At the rVV10 level, Pt2VS6 (C2/m) shows a magnetization M of 0.1 μB/atom. According to PBEsol+SOC, UPd5Al2 (I4/mmm) (ε_biax = +1.5% in the (110) plane) has a magnetization M of 0.2 μB/atom. According to rev-vdW-DF2, HfVPt2S8 (P2/m) has a magnetization M of 0.1 μB/atom. At the HSE06 hybrid DFT level, Co2Pt4AuCu (P4mm) (ε_biax = +3% in the (110) plane) shows a magnetization M of 0.7 μB/atom. According to PBEsol+SOC, UCo3 (R-3m) (+4.5% biaxial strain in the (0001) plane, other dimensions held) (remark: doubtful) has a magnetization M of 0.1 μB/atom. According to HISS, Ca2V3O8 (C2/m) (+1.5% biaxial strain in the (001) plane, other dimensions held) has a magnetization M of 0.2 μB/atom. According to r2SCAN meta-GGA, MnH2 (I4/mmm) (at 5 GPa) (remark: not the ground state) has a magnetization M of 0.0 μB/atom. According to r2SCAN meta-GGA, V2OF5 (C2) (ε_biax = -2.4% in the (001) plane) has a magnetization M of 0.4 μB/atom.